First-principles data

Calculations on interstitial H at the Σ5 (210)[001] symmetric tilt grain boundary in rock-salt TiN (0.80 nm² per solute atom) with RPBE (remark: not checked against measurements) yield a segregation energy of the most favorable segregation site, with respect to an interstitial site in bulk TiN (negative for binding) of -2.50 eV.